Q: What does HSE06 give for an Al vacancy in the near-interface region of SiO2 on polar-face Al0.25Ga0.75N (1.4 Å into the Al0.25Ga0.75N from interface 2, the N face, (000-1), of Al0.25Ga0.75N against SiO2, at a site bonded to 4 N) (remark: one site in one model; this method missed its lab check)?
A: The Fermi-contact term A_iso for N-14, atom of highest spin density, q = -1 is 18.3 MHz.

Task: estimate the HSE06 result for interstitial oxygen near the interface between Si4O5N2 and Si(001) (2.7 Å into the amorphous Si4O5N2 from interface 1, bonded to 1 N + 1 Si at charge 0, bonded to 2 Si at charge -2) (remark: one site in one model; this method missed its lab check).
Answer: Fermi-contact term A_iso for N-14, atom of highest spin density, q = -1 24.2 MHz

Task: estimate the HSE06 result for near-interface Ga vacancy in a pseudomorphic Al0.25Ga0.75N/GaN(0001) heterostructure (1.0 Å into the Al0.25Ga0.75N from interface 2, the N face, (000-1), of GaN against Al0.25Ga0.75N, at a site bonded to 4 N) (remark: one site in one model; this method missed its lab check).
Answer: Fermi-contact term A_iso for N-14, atom of highest spin density, q = -2 34.8 MHz

Q: What does HSE06 give for substitutional nitrogen (N_O) with additional hydrogen near the a-HfO2/a-InGa3Zn2O8 heterointerface (2.3 Å into the amorphous InGa3Zn2O8 from interface 1) (remark: one site in one model; this method missed its lab check)?
A: The Fermi-contact term A_iso for N-14, atom of highest spin density, q = +1 is 45.2 MHz.